- TiV7O16 [P1]: r2SCAN TiO2–VO2 mixing energy (Pbca endmembers as reference) 6.365 meV/atom